transition-state theory on HSE06-D3(BJ)//r²SCAN+rVV10 gives the reaction Ru(EtCp)2 → Ru(EtCp)* + EtCp* (Ru(EtCp)2 = bis(ethylcyclopentadienyl)ruthenium) on hexagonal La2O3(0001) surface with a hydroxyl density of 10.0 OH/nm² (in-plane cell area 1.20 nm², pressure of the gas 10 Pa) (remark: r2SCAN+rVV10 missed its lab check on sticking probabilities; crowded by its periodic images; the product can fall back, so it assumes a further step that takes 1 s; the saddle covers only part of the step; the slab has a lower form; the surface has many forms, and lower ones may exist; with estimated vibrations) a log10 of the net rate per site in s⁻¹, ignoring competing reactions (150 °C) of -27.1, a log10 of the net rate per site in s⁻¹, ignoring competing reactions (250 °C) of -24.5, a log10 of the net rate per site in s⁻¹, ignoring competing reactions (350 °C) of -22.9 and a log10 of the net rate per site in s⁻¹, ignoring competing reactions (450 °C) of -21.8.

transition-state theory on r²SCAN+rVV10 gives the reaction [C7H5O2]* + Ru(tmm)(CO)3 → [C7H5O2]Ru(tmm)(CO)2* + CO (Ru(tmm)(CO)3 = tricarbonyl(trimethylenemethane)ruthenium) at a full inhibitor layer of benzoic acid (bound by PhCOOH → C7H5O2* + ½ H2; 5.6 per nm²), less one molecule per cell, on clean TiN (100) facet (in-plane cell area 1.78 nm², pressure of the gas 10 Pa) (remark: not checked against measurements; from a constrained structure, not a true saddle; the final products' energy is unknown; with estimated vibrations) a log10 of the net rate per site in s⁻¹, ignoring competing reactions (150 °C) of -82.1, a log10 of the net rate per site in s⁻¹, ignoring competing reactions (250 °C) of -66.9 and a log10 of the net rate per site in s⁻¹, ignoring competing reactions (350 °C) of -56.5.

transition-state theory on r²SCAN+rVV10 predicts that the reaction Ru(EtCp)(dmpd) → Ru(dmpd)* + EtCp* (Ru(EtCp)(dmpd) = (2,4-dimethylpentadienyl)(ethylcyclopentadienyl)ruthenium) at a full inhibitor layer of butanethiol (bound by BuSH → C4H9S* + ½ H2; 6.1 per nm²), less one molecule per cell, on clean Cu(111) surface (in-plane cell area 1.48 nm², pressure of the gas 10 Pa) (remark: not checked against measurements; a surface atom is drawn up, over an unknown barrier; from a constrained structure, not a true saddle; its electronic state is in doubt; the final products' energy is unknown; with estimated vibrations) has a log10 of the net rate per site in s⁻¹, ignoring competing reactions (150 °C) of -50.2, a log10 of the net rate per site in s⁻¹, ignoring competing reactions (250 °C) of -40.9 and a log10 of the net rate per site in s⁻¹, ignoring competing reactions (350 °C) of -34.5.

transition-state theory on optB88-vdW//r²SCAN+rVV10 predicts that the reaction Si2Cl6 → Si(SiCl3)Cl2* + Cl* at a full inhibitor layer of butanethiol (bound by BuSH → C4H9S* + ½ H2; 6.1 per nm²) on clean W(110) surface (in-plane cell area 1.48 nm², pressure of the gas 10 Pa) (remark: not checked against measurements; from a constrained structure, not a true saddle; the final products' energy is unknown; the inhibitors move aside, over an unknown barrier; with estimated vibrations) has a log10 of the net rate per site in s⁻¹, ignoring competing reactions (250 °C) of -28.3, a log10 of the net rate per site in s⁻¹, ignoring competing reactions (400 °C) of -22.2 and a log10 of the net rate per site in s⁻¹, ignoring competing reactions (550 °C) of -18.2.

transition-state theory on optB88-vdW//r²SCAN+rVV10 gives the reaction Ru(PhEt)(Et-chd) → Ru(PhEt)* + Et-chd (Ru(PhEt)(Et-chd) = (1-ethyl-1,4-cyclohexadiene)(ethylbenzene)ruthenium) at a full inhibitor layer of (dimethylamino)trimethylsilane (bound by SiMe3(NMe2) + H* → SiC3H9* + C2H7N; 0.7 per nm²) on methylated a-SiO2 (SiOCH model) with 2.8 Si-CH3 and 1.4 OH per nm² (in-plane cell area 1.45 nm², pressure of the gas 10 Pa) (remark: not checked against measurements; crowded by its periodic images; no saddle was found; one patch of a glass that a learned potential made; the products lie above the transition state; the slab may have a lower form; with estimated vibrations) a log10 of the net rate per site in s⁻¹, ignoring competing reactions (150 °C) of -32.4, a log10 of the net rate per site in s⁻¹, ignoring competing reactions (250 °C) of -25.4 and a log10 of the net rate per site in s⁻¹, ignoring competing reactions (350 °C) of -20.6.

transition-state theory on r²SCAN+rVV10 gives the reaction Ge-H* + MoF6 → Ge-F* + MoHF5 on H-capped germanium (100)-(2×1) surface, one H on each atom of the dimers (in-plane cell area 1.28 nm², pressure of the gas 10 Pa) (remark: this method missed its lab check on sticking probabilities; a higher saddle may lie on the way; an electron probably moves on adsorption; the path was followed in a higher electronic state) a log10 of the net rate per site in s⁻¹, ignoring competing reactions (150 °C) of -5.8, a log10 of the net rate per site in s⁻¹, ignoring competing reactions (250 °C) of -3.9, a log10 of the net rate per site in s⁻¹, ignoring competing reactions (350 °C) of -2.9 and a log10 of the net rate per site in s⁻¹, ignoring competing reactions (450 °C) of -2.4.

transition-state theory on optB88-vdW//r²SCAN+rVV10 gives the reaction O-[C6H11]* + MoO2Cl2 → O-MoOCl2(O[C6H11])* at a full inhibitor layer of 3-hexyne (bound by hexyne + H* → C6H11*; 2.5 per nm²), less one molecule per cell, on non-crystalline HfO2 with 6.7 surface OH groups per square nanometer (in-plane cell area 1.19 nm², pressure of the gas 10 Pa) (remark: not checked against measurements; from a constrained structure, not a true saddle; one patch of a glass that a learned potential made; the product can fall back, so it assumes a further step that takes 1 s; with estimated vibrations) a log10 of the net rate per site in s⁻¹, ignoring competing reactions (250 °C) of -7.3, a log10 of the net rate per site in s⁻¹, ignoring competing reactions (400 °C) of -8.5 and a log10 of the net rate per site in s⁻¹, ignoring competing reactions (550 °C) of -9.5.

transition-state theory on optB88-vdW//r²SCAN+rVV10 gives the reaction Ru(dmpd)2 → Ru(dmpd)* + dmpd* (Ru(dmpd)2 = bis(2,4-dimethylpentadienyl)ruthenium) on non-crystalline Al2O3 with 7.2 surface OH groups per square nanometer (in-plane cell area 2.22 nm², pressure of the gas 10 Pa) (remark: r2SCAN+rVV10 missed its lab check on sticking probabilities; a higher saddle may lie on the way; an approximate top, which may be no true saddle; one patch of a glass that a learned potential made; other bonds change too; the product can fall back, so it assumes a further step that takes 1 s; the slab has a lower form; with estimated vibrations) a log10 of the net rate per site in s⁻¹, ignoring competing reactions (150 °C) of -28.5, a log10 of the net rate per site in s⁻¹, ignoring competing reactions (250 °C) of -25.4, a log10 of the net rate per site in s⁻¹, ignoring competing reactions (350 °C) of -23.7 and a log10 of the net rate per site in s⁻¹, ignoring competing reactions (450 °C) of -22.5.

transition-state theory on optB88-vdW//r²SCAN+rVV10 predicts that the reaction Ru(EtCp)* + H2 → RuH(EtCp)* + H* (with that H on an atom that held the fragment) on Ru(EtCp)(NC4H4)-exposed amorphous TiO2 (4.1 OH·nm⁻²) carrying O-Ru(EtCp)* from reaction with O-H*, with pyrrole released (in-plane cell area 1.46 nm², pressure of the gas 10 Pa) (remark: not checked against measurements; one patch of a glass that a learned potential made; the path runs on past a lower product; the product can fall back, so it assumes a further step that takes 1 s; with estimated vibrations) has a log10 of the net rate per site in s⁻¹, ignoring competing reactions (150 °C) of -21.9, a log10 of the net rate per site in s⁻¹, ignoring competing reactions (250 °C) of -19.7, a log10 of the net rate per site in s⁻¹, ignoring competing reactions (350 °C) of -18.1 and a log10 of the net rate per site in s⁻¹, ignoring competing reactions (450 °C) of -17.0.

transition-state theory on optB88-vdW//r²SCAN+rVV10 gives the reaction [C7H5O2]* + MoO2Cl2 → Cl* + [C7H5O2]MoO2Cl* at a full inhibitor layer of benzoic acid (bound by PhCOOH → C7H5O2* + ½ H2; 2.0 per nm²) on clean Mo(110) surface (in-plane cell area 1.54 nm², pressure of the gas 10 Pa) (remark: not checked against measurements; a lower path may exist; from a constrained structure, not a true saddle; the product can fall back, so it assumes a further step that takes 1 s; the top may be a constrained point on the way into the layer; with estimated vibrations) a log10 of the net rate per site in s⁻¹, ignoring competing reactions (250 °C) of -8.3, a log10 of the net rate per site in s⁻¹, ignoring competing reactions (400 °C) of -7.2 and a log10 of the net rate per site in s⁻¹, ignoring competing reactions (550 °C) of -8.3.

transition-state theory on rev-vdW-DF2//r²SCAN+rVV10 gives the reaction Cu(hfac)2 → Cu(hfac)* + hfac* (Cu(hfac)2 = bis(hexafluoroacetylacetonato)copper) at a full inhibitor layer of aniline (bound by aniline → C6H6N* + ½ H2; 1.9 per nm²), less one molecule per cell, on clean Ru(0001) surface (in-plane cell area 1.57 nm², pressure of the gas 10 Pa) (remark: not checked against measurements; from a constrained structure, not a true saddle; with estimated vibrations) a log10 of the net rate per site in s⁻¹, ignoring competing reactions (150 °C) of 4.1, a log10 of the net rate per site in s⁻¹, ignoring competing reactions (250 °C) of 4.0 and a log10 of the net rate per site in s⁻¹, ignoring competing reactions (350 °C) of 3.8.

transition-state theory on r²SCAN+rVV10 gives the reaction O-[C3H9Si]* + Ru(EtCp)2 → O-Ru(EtCp)* + [C3H9Si]EtCp (Ru(EtCp)2 = bis(ethylcyclopentadienyl)ruthenium) at a full inhibitor layer of (dimethylamino)trimethylsilane (bound by SiMe3(NMe2) + H* → SiC3H9* + C2H7N; 2.8 per nm²), less one molecule per cell, on hydroxylated wurtzite ZnO(0001) (5.6 bridging OH/nm²) (in-plane cell area 1.44 nm², pressure of the gas 10 Pa) (remark: not checked against measurements; from a constrained structure, not a true saddle; the final products' energy is unknown; the polar slab has an unscreened field; with estimated vibrations) a log10 of the net rate per site in s⁻¹, ignoring competing reactions (150 °C) of -49.1, a log10 of the net rate per site in s⁻¹, ignoring competing reactions (250 °C) of -40.0 and a log10 of the net rate per site in s⁻¹, ignoring competing reactions (350 °C) of -33.8.

transition-state theory on rev-vdW-DF2//r²SCAN+rVV10 predicts that the reaction RuCpEt(CO)2 → Ru(C5H5)Et(CO)* + CO* (RuCpEt(CO)2 = dicarbonyl(cyclopentadienyl)(ethyl)ruthenium) on bare Co(0001) (0.84 nm² cell, gas at 10 Pa) (remark: this method missed its lab check on sticking probabilities) has a log10 of the net rate per site in s⁻¹, ignoring competing reactions (150 °C) of 4.2, a log10 of the net rate per site in s⁻¹, ignoring competing reactions (250 °C) of 4.2, a log10 of the net rate per site in s⁻¹, ignoring competing reactions (350 °C) of 4.1 and a log10 of the net rate per site in s⁻¹, ignoring competing reactions (450 °C) of 3.2.

transition-state theory on rev-vdW-DF2//r²SCAN+rVV10 gives the reaction O-[C3H9Si]* + Hf(NMe2)4 → O-Hf(NMe2)3* + [C3H9Si]NMe2 (Hf(NMe2)4 = tetrakis(dimethylamido)hafnium) at a full inhibitor layer of (dimethylamino)trimethylsilane (bound by SiMe3(NMe2) + H* → SiC3H9* + C2H7N; 2.3 per nm²) on hydroxylated rutile SnO2(110), with 4.7 terminal OH and 4.7 bridging OH per nm² (1.29 nm² cell, gas at 10 Pa) (remark: not checked against measurements; a higher saddle may lie on the way; an electron may have moved between the precursor and the surface; an unconfirmed saddle; may be too low, as electrons probably enter the slab's coarsely sampled conduction band; other bonds change too; sensitive to the slab's thickness; the true top may be higher; with estimated vibrations) a log10 of the net rate per site in s⁻¹, ignoring competing reactions (150 °C) of -21.6, a log10 of the net rate per site in s⁻¹, ignoring competing reactions (250 °C) of -18.5 and a log10 of the net rate per site in s⁻¹, ignoring competing reactions (350 °C) of -16.4.

transition-state theory on r²SCAN+rVV10 gives the reaction Ru(EtCp)2 → C14H17Ru* + H* (by C-H scission; Ru(EtCp)2 = bis(ethylcyclopentadienyl)ruthenium) at a full inhibitor layer of butanethiol (bound by BuSH → C4H9S* + ½ H2; 7.0 per nm²), less one molecule per cell, on clean Rh(111) surface (in-plane cell area 0.99 nm², pressure of the gas 10 Pa) (remark: not checked against measurements; a higher saddle may lie on the way; assumes that the H is carried off; r2SCAN+rVV10's magnetism here may be an artefact; the reference layer relaxed to a lower form; with estimated vibrations) a log10 of the net rate per site in s⁻¹, ignoring competing reactions (150 °C) of -35.0, a log10 of the net rate per site in s⁻¹, ignoring competing reactions (250 °C) of -28.6 and a log10 of the net rate per site in s⁻¹, ignoring competing reactions (350 °C) of -24.2.

transition-state theory on r²SCAN+rVV10 gives the reaction O-[C3H9Si]* + Ru(EtCp)2 → O-Ru(EtCp)* + [C3H9Si]EtCp (Ru(EtCp)2 = bis(ethylcyclopentadienyl)ruthenium) at a full inhibitor layer of (dimethylamino)trimethylsilane (bound by SiMe3(NMe2) + H* → SiC3H9* + C2H7N; 2.5 per nm²), less one molecule per cell, on disordered RuO2 layer on Ru(0001), with 3.8 OH per nm² (a model of ruthenium's native oxide) (1.57 nm² cell, gas at 10 Pa) (remark: not checked against measurements; a structure isn't fully relaxed; from a constrained structure, not a true saddle; one patch of a glass that a learned potential made; other bonds change too; the final products' energy is unknown; with estimated vibrations) a log10 of the net rate per site in s⁻¹, ignoring competing reactions (150 °C) of -34.9, a log10 of the net rate per site in s⁻¹, ignoring competing reactions (250 °C) of -28.4 and a log10 of the net rate per site in s⁻¹, ignoring competing reactions (350 °C) of -24.0.